Computed values

According to r2SCAN meta-GGA, O substituting for N at the Σ3 (112)[1-10] symmetric tilt grain boundary in rock-salt TiN (substitutional at the most open N site, one solute per 0.88 nm²) (remark: not checked against measurements) has a ΔE_seg from a substitutional site in bulk TiN (negative = attractive) of -0.50 eV.